When wurtzite InP is calculated with PET-OMat-S+D3(BJ) (machine-learned potential), the K_0 is 64 GPa. In experiments on InP (zincblende, F-43m), the bulk modulus is 72 GPa. When sodium magnesium cobalt fluoride (Na₂MgCoF₆) (space group R3) is calculated with CAM-B3LYP, the K_0 is 81 GPa. We ran PBEsol on intermetallic Pd₅Zn₂Al (space group I4/mmm) and found that its K_0 is 179 GPa. When intermetallic Ir₅Pt (space group Cmmm) is calculated with MACE-MPA-0 (machine-learned potential), the K_0 is 396 GPa. When intermetallic TiRuPtSn (space group Imm2) is calculated with r2SCAN, the K_0 is 208 GPa. When ordered HfS₀.₅Se₁.₅ (space group P2/m) is calculated with rVV10, the K_0 is 36 GPa. When Cd₃Zn₂SeTe₂S₂ (space group Pm) is calculated with Stillinger-Weber (force field), the K_0 is 62 GPa. We ran r2SCAN on InAl₂GaP₃Sb (space group Pm) and found that its K_0 is 72 GPa. We ran EAM (force field) on FeCo6Ni2 (space group C2/m) and found that its K_0 is 172 GPa. When cobalt osmium fluoride (CoOsF₆) (space group R3̄) is calculated with PBEsol, the K_0 is 17 GPa. When intermetallic V₄WRu (space group Cmmm) is calculated with PBEsol, the K_0 is 248 GPa. When intermetallic TiCo₂Al (space group Imm2) is calculated with PBEsol, the K_0 is 187 GPa. When sodium platinum sulfide (Na₂PtS₂) (space group Immm) is calculated with PET-OMat-S+D3(BJ) (machine-learned potential), the K_0 is 50 GPa. When ScPdCu (space group Cmcm) is calculated with MACE-MPA-0 (machine-learned potential), the K_0 is 99 GPa. We ran PBEsol on yttrium cobalt iodide (Y₇CoI₁₂) (space group R3̄) and found that its K_0 is 17 GPa. When CaMnAsH (space group P4/nmm) is calculated with SevenNet-l3i5 (machine-learned potential), the K_0 is 36 GPa. When intermetallic Cr₆Rh₅Pt (space group Immm) is calculated with PET-OMat-S (machine-learned potential), the K_0 is 103 GPa. We ran rVV10 on Sn₂Ge₂S₃Se₅ (space group Pm) and found that its K_0 is 35 GPa. When rubidium yttrium thallium iodide (RbYTl₂I₆) (space group R3) is calculated with PBEsol, the K_0 is 12 GPa. We ran PET-OMat-S (machine-learned potential) on barium strontium calcium telluride (Ba₂SrCaTe₄) (space group P2/m) and found that its K_0 is 30 GPa. We ran SevenNet-l3i5 (machine-learned potential) on Mn2CoNi3Au2N (space group Fmm2) (remark: doubtful: it relaxed to a cell whose proportions differ from the given one's by over 8%) and found that its K_0 is 129 GPa. When intermetallic Cu₈LiZn₅ (space group C2/m) is calculated with PBEsol, the K_0 is 129 GPa. When intermetallic VNi₃ (space group Pmmn) is calculated with PBEsol, the K_0 is 242 GPa. We ran PET-OMat-S (machine-learned potential) on nickel palladium carbide (NiPd₅C₂) (space group C2) and found that its K_0 is 153 GPa. We ran HSE06 on Y₂Si₂O₇ (space group P4₃2₁2) and found that its K_0 is 156 GPa. Experimentally, Y2Si2O7 (γ, P21/c) has a bulk modulus of 112 GPa (ceramic). We ran PBEsol on Ti3TaNb2GeSi2 (space group Amm2) and found that its K_0 is 181 GPa. We ran PET-MAD-S 1.6 (machine-learned potential) on Ta₂MoSi₂C₅ (space group P3m1) and found that its K_0 is 209 GPa. We ran PBEsol on HfZr3N4 (space group P4/mmm) and found that its K_0 is 273 GPa. We ran PBEsol on yttrium manganese arsenide (Y₆MnAs₂) (space group P6̄2m) and found that its K_0 is 62 GPa. We ran r2SCAN on Sc₆O₃N₂ (space group C2/m) and found that its K_0 is 167 GPa. When CoPSe (space group P2₁/c) is calculated with PBEsol, the K_0 is 154 GPa. When ordered Al₁.₅Ga₀.₅S₃ (space group Cm) is calculated with SevenNet-0 (machine-learned potential), the K_0 is 28 GPa.